First-principles data

1. Ca2LiNpO6 (R3, #146): r²SCAN shifted to the HSE06 gap direct optical absorption onset E_onset at 1 μm⁻¹ 3.19 eV, computed blueshift of the absorption onset from the bandgap 0.06 eV, direct optical absorption onset E_onset at 10 μm⁻¹ 4.29 eV, linear absorption coefficient (direct transitions, 589 nm) 0.00 per μm, maximum theoretical PV efficiency for a 0.5-micrometer-thick absorber (direct absorption only) 1.9 %